First-principles data

crystal  system  functional  remark  result
clean copper (100) surface  reaction MoCl5 → MoCl5* (between the inhibitors) at a full inhibitor layer of butanethiol (bound by BuSH → C4H9S* + ½ H2; 5.9 per nm²), less one molecule per cell,, 1.01 nm² cell  rev-vdW-DF2//r2SCAN+rVV10  not checked against measurements; the inhibitors move aside, over an unknown barrier; the reference layer relaxed to a lower form; the top may be a constrained point on the way into the layer  transition-state energy (relative to the separated reactants) -0.97 eV
bare W(110)  reaction C2F3O* + H2 → C2HF3O + H* at a full inhibitor layer of CF3COOH (bound by CF3COOH → C2OF3* + O* + ½ H2; 3.4 per nm²), 1.48 nm² cell, gas at 10 Pa  transition-state theory on optB88-vdW//r2SCAN+rVV10  r2SCAN+rVV10 missed its lab check on layers' densities and losses  log10 of the rate constant of the reaction from the adsorbed state in s⁻¹ (250 °C) 12.8; log10 of the reverse rate constant in s⁻¹ (250 °C) 10.3; Arrhenius activation energy of desorption of the gaseous product (250 °C) 1.93 eV; log10 of the rate constant of desorption of the gaseous product in s⁻¹ (250 °C) 0.3; log10 of the reaction probability per collision (250 °C) -13.6
(0001)-oriented hexagonal La₂O₃ with a hydroxyl-terminated surface carrying 10.0 OH sites per nm²  MoO2Cl2 adsorbed on a full inhibitor layer of butanethiol (bound by BuSH + OH* → C4H9S* + H2O; 5.8 per nm²), 1.20 nm² cell  r2SCAN+rVV10  not checked against measurements; the slab has a lower form; the surface has many forms, and lower ones may exist  molecular adsorption energy (negative if bound) -0.32 eV
w-CoO(0001) with a bridging OH density of 5.7 × 10¹⁴ cm⁻² (Co native oxide model)  reaction C4H12NOSi* + H* → C4H13NOSi at a full inhibitor layer of bis(dimethylamino)dimethylsilane (bound by SiMe2(NMe2)2 + H* → SiC4H12N* + C2H7N; 2.8 per nm²), 1.40 nm² cell  transition-state theory on rev-vdW-DF2//r2SCAN+rVV10  r2SCAN+rVV10 missed its lab check on layers' densities and losses; the saddle may be that of another motion; this method nearly closes the oxide's gap  Arrhenius activation energy of the forward reaction (250 °C) 1.26 eV; log10 of the rate constant of the forward reaction in s⁻¹ (250 °C) 1.7; log10 of the reverse rate constant in s⁻¹ (250 °C) 11.0
amorphous MoO₃, OH coverage 4.1 nm⁻² (native MoOx model)  reaction O-H* + Ru(PhEt)(Et-chd) → O-Ru(Et-chd)(PhEt·H)* (Ru(PhEt)(Et-chd) = (1-ethyl-1,4-cyclohexadiene)(ethylbenzene)ruthenium), 1.46 nm² cell  r2SCAN+rVV10  one patch of a glass that a learned potential made  Bader charge of the reacting O atom at the transition state -1.01 e; Bader charge of the reacting H atom at the transition state 0.36 e; Bader charge of the reacting Ru atom at the transition state 0.96 e; Bader charge of the reacting C atom at the transition state -0.14 e
clean ruthenium (101̄0) surface  reaction MoCl5 → MoCl4* + Cl* at a full inhibitor layer of aniline (bound by aniline → C6H6N* + ½ H2; 3.3 per nm²), less one molecule per cell,, 0.92 nm² cell  optB88-vdW//r2SCAN+rVV10  not checked against measurements; its electronic state is in doubt; r2SCAN+rVV10's magnetism here may be an artefact; the inhibitors move aside, over an unknown barrier  reaction energy (from the separated reactants to the adsorbed products) -3.11 eV
clean TiN(100)  (ethylcyclopentadienyl)(pyrrolyl)ruthenium adsorbed on a full inhibitor layer of bis(dimethylamino)dimethylsilane (bound by SiMe2(NMe2)2 → SiC4H12N* + C2H6N*; 1.1 per nm²), 1.78 nm² cell  transition-state theory on r2SCAN+rVV10  not checked against measurements; its electronic state is in doubt; with estimated vibrations  Arrhenius activation energy of molecular desorption (250 °C) 0.60 eV; log10 of the prefactor of molecular desorption in s⁻¹ (250 °C) 18.0; log10 of the rate constant of molecular desorption in s⁻¹ (150 °C) 10.8; log10 of the rate constant of molecular desorption in s⁻¹ (250 °C) 12.2
OH-terminated amorphous HfO₂ (6.7 OH nm⁻²)  acetone adsorbed, 1.19 nm² cell  transition-state theory on optB88-vdW//r2SCAN+rVV10  not checked against measurements; one patch of a glass that a learned potential made  Arrhenius activation energy of molecular desorption (250 °C) 0.97 eV; log10 of the rate constant of molecular desorption in s⁻¹ (150 °C) 5.6; log10 of the rate constant of molecular desorption in s⁻¹ (250 °C) 7.9; log10 of the rate constant of molecular desorption in s⁻¹ (350 °C) 9.4; log10 of the rate constant of molecular desorption in s⁻¹ (450 °C) 10.4
native-oxide model for ruthenium consisting of a disordered RuO₂ layer on Ru(0001) with 3.8 OH per square nanometre  reaction [C5H7O2]* + Ru(EtCp)2 → EtCp* + [C5H7O2]Ru(EtCp)* (Ru(EtCp)2 = bis(ethylcyclopentadienyl)ruthenium) at a full inhibitor layer of acetylacetone (enol) (bound by Hacac + OH* → C5H7O2* + H2O; 2.5 per nm²), less one molecule per cell,, 1.57 nm² cell  optB88-vdW//r2SCAN+rVV10  not checked against measurements; from a constrained structure, not a true saddle; its electronic state is in doubt; one patch of a glass that a learned potential made  transition-state energy (relative to the separated reactants) 2.18 eV; activation barrier (from the adsorbed state) 3.72 eV
hydroxyl-covered wurtzite ZnO(0001) (bridging OH coverage 5.6 nm⁻²)  reaction Ru(dmbd)(CO)3 → Ru(dmbd)(CO)2* + CO (Ru(dmbd)(CO)3 = tricarbonyl(2,3-dimethylbutadiene)ruthenium), 1.08 nm² cell  HSE06-D3(BJ)//r2SCAN+rVV10  r2SCAN+rVV10 missed its lab check on barriers; a lower, reacted state exists; the polar slab has an unscreened field  activation barrier (from the adsorbed state) 1.54 eV
bare Co(0001)  reaction Ru(PhEt)(Et-chd) → Ru(Et-chd)* + PhEt* (Ru(PhEt)(Et-chd) = (1-ethyl-1,4-cyclohexadiene)(ethylbenzene)ruthenium), 1.47 nm² cell, gas at 10 Pa  transition-state theory on rev-vdW-DF2//r2SCAN+rVV10  this method missed its lab check on sticking probabilities; from a constrained structure, not a true saddle; with estimated vibrations  log10 of the reverse rate constant in s⁻¹ (250 °C) 5.0; log10 of the reaction probability per collision (250 °C) 0.0
clean iridium (111) surface  reaction HfCp(NMe2)3 → C11H22HfN3* + H* (by C-H scission; HfCp(NMe2)3 = (cyclopentadienyl)tris(dimethylamido)hafnium), 1.02 nm² cell, gas at 10 Pa  transition-state theory on optB88-vdW//r2SCAN+rVV10  r2SCAN+rVV10 missed its lab check on sticking probabilities; crowded by its periodic images; the adsorbed molecule has a nearly broken bond  Arrhenius activation energy of the reaction from the adsorbed state (250 °C) 0.93 eV; log10 of the rate constant of the reaction from the adsorbed state in s⁻¹ (250 °C) 4.4
AlN(0001), with NH2 on three in four of the top Al atoms and NH3 on the rest, carrying the product of N-H* + Ru(acac)2(CO)2 → N-Ru(acac)(CO)2* + Hacac  H2 adsorbed, 1.00 nm² cell, gas at 10 Pa  transition-state theory on r2SCAN+rVV10  not checked against measurements; the polar slab has an unscreened field; the precursor's own reaction is doubtful  log10 of the equilibrium fractional coverage by the intact molecule, ignoring reactions (250 °C) -8.0
pristine Cu(111) compared to a-SiO₂ with a surface OH density of 4.1 per nm²  initial uptake of bis(ethylbenzene)molybdenum with no inhibitor, precursor at 10 Pa  transition-state theory on r2SCAN+rVV10 (no better than guessing on published processes)  this method missed its lab check on sticking probabilities; first steps on ideal surfaces, not a film's selectivity; one patch of a glass that a learned potential made; the limits are for a further step that takes 1 s or no time; the slab has a lower form; this approach missed its lab check on selectivity; uptake on Cu(111) is rough; uptake on SiO2 is rough  lower limit of log10 of the uptake rate on Cu(111) over that on SiO2 (150 °C) 5.9; lower limit of log10 of the uptake rate on Cu(111) over that on SiO2 (250 °C) 2.5; lower limit of log10 of the uptake rate on Cu(111) over that on SiO2 (350 °C) 1.7; upper limit of log10 of the uptake rate on Cu(111) over that on SiO2 (150 °C) 7.4; upper limit of log10 of the uptake rate on Cu(111) over that on SiO2 (250 °C) 9.7; upper limit of log10 of the uptake rate on Cu(111) over that on SiO2 (350 °C) 7.1
OH-terminated amorphous SiO₂ (4.1 OH nm⁻²)  reaction O-H* + MoCl5 → O-MoCl4* + HCl at a full inhibitor layer of octylphosphonic acid (bound by OctPO3H2 + OH* → PC8H18O3* + H2O; 4.1 per nm²), less one molecule per cell,, 1.45 nm² cell  r2SCAN+rVV10  not checked against measurements; one patch of a glass that a learned potential made; the reference layer relaxed to a lower form; the slab has a lower form  reaction energy (from the separated reactants to the adsorbed products) -0.93 eV
H-passivated Si(110) with a single H bonded to every outermost Si atom  reaction Si-H* + Hf(MeCp)2Me(OMe) → Si-Hf(MeCp)2(OMe)* + CH4 (Hf(MeCp)2Me(OMe) = methoxo(methyl)bis(methylcyclopentadienyl)hafnium), 1.25 nm² cell  HSE06-D3(BJ)//r2SCAN+rVV10  r2SCAN+rVV10 missed its lab check on barriers  activation barrier (from the adsorbed state) 1.43 eV; transition-state energy (relative to the separated reactants) 0.71 eV
bare Mo(110)  MoO2Cl2 adsorbed on a full inhibitor layer of acetic acid (bound by AcOH → C2H3O* + O* + ½ H2; 3.9 per nm²), less one molecule per cell,, 1.54 nm² cell  r2SCAN+rVV10  -  shortest distance from the molecule's Mo to the surface's Mo 2.80 Å
amorphous WO3 with 4.1 OH per nm² (a model of tungsten's native oxide)  reaction MoCl5 → MoCl4* + Cl* at a full inhibitor layer of 3-hexyne (bound by hexyne + H* → C6H11*; 2.7 per nm²), less one molecule per cell,, 1.46 nm² cell, gas at 10 Pa  transition-state theory on HSE06-D3(BJ)//r2SCAN+rVV10  not checked against measurements; one patch of a glass that a learned potential made; the product can fall back, so it assumes a further step that takes 1 s; with estimated vibrations  log10 of the net rate per site in s⁻¹, ignoring competing reactions (250 °C) -3.8; log10 of the net rate per site in s⁻¹, ignoring competing reactions (400 °C) -5.9; log10 of the net rate per site in s⁻¹, ignoring competing reactions (550 °C) -7.3
hydroxylated m-ZrO₂(1̄11) slab carrying 4.5 bridging OH per nm²  reaction O-H* + Ru(EtCp)(dmpd) → O-Ru(dmpd)* + EtCpH (Ru(EtCp)(dmpd) = (2,4-dimethylpentadienyl)(ethylcyclopentadienyl)ruthenium), 1.33 nm² cell, gas at 10 Pa  transition-state theory on rev-vdW-DF2//r2SCAN+rVV10  this method missed its lab check on sticking probabilities; crowded by its periodic images  log10 of the rate constant of the reaction from the adsorbed state in s⁻¹ (250 °C) -1.6
OH-terminated amorphous Al₂O₃ (7.2 OH nm⁻²)  reaction O-H* + SiH4 → O-SiH3* + H2, 1.11 nm² cell, gas at 10 Pa  transition-state theory on rev-vdW-DF2//r2SCAN+rVV10  this method missed its lab check on sticking probabilities; a higher saddle may lie on the way; an unconfirmed saddle; an upper limit; from a constrained structure, not a true saddle; includes a surface proton's move; one patch of a glass that a learned potential made; other bonds change too; the slab has a lower form  log10 of the net rate per site in s⁻¹, ignoring competing reactions (450 °C) -1.5
H-terminated Si₀.₅Ge₀.₅(100)-(2×1) (one H per dimer atom)  reaction Si-H* + Si3H8 → Si-SiH(SiH3)2* + H2, 1.22 nm² cell  optB88-vdW//r2SCAN+rVV10  r2SCAN+rVV10 missed its lab check on barriers; one random arrangement of the alloy  activation barrier (from the adsorbed state) 1.95 eV; transition-state energy (relative to the separated reactants) 1.36 eV
clean platinum (111) surface  reaction C2H3O2* + H2O → AcOH + OH* at a full inhibitor layer of acetic acid (bound by AcOH → C2H3O2* + ½ H2; 7.2 per nm²), 1.67 nm² cell  optB88-vdW//r2SCAN+rVV10  r2SCAN+rVV10 missed its lab check on layers' densities and losses  reaction energy (from the separated reactants to the adsorbed products) -0.30 eV; reaction energy (from the separated reactants to the separated products) 0.86 eV; desorption energy of the gaseous product 1.16 eV
bare C54-TiSi₂(001) slab  reaction Hf(MeCp)2Me(OMe) → Hf(MeCp)2(OMe)* + Me* (Hf(MeCp)2Me(OMe) = methoxo(methyl)bis(methylcyclopentadienyl)hafnium), 1.57 nm² cell, gas at 10 Pa  transition-state theory on r2SCAN+rVV10  this method missed its lab check on sticking probabilities; a lower, reacted state exists; other bonds change too; the product can fall back, so it assumes a further step that takes 1 s; the saddle may be that of another motion; the slab has a lower form; with estimated vibrations  log10 of the net rate per site in s⁻¹, ignoring competing reactions (150 °C) 4.1; log10 of the net rate per site in s⁻¹, ignoring competing reactions (250 °C) 4.1; log10 of the net rate per site in s⁻¹, ignoring competing reactions (350 °C) 4.0; log10 of the net rate per site in s⁻¹, ignoring competing reactions (450 °C) 2.0
amorphous Si₃N₄ with 4.3 NH₂ and 4.3 NH per 100 Å² of surface  bis(cyclopentadienyl)nickel adsorbed, 1.16 nm² cell  rev-vdW-DF2//r2SCAN+rVV10  not checked against measurements; one patch of a glass that a learned potential made; the slab has a lower form  molecular adsorption energy (negative if bound) -0.61 eV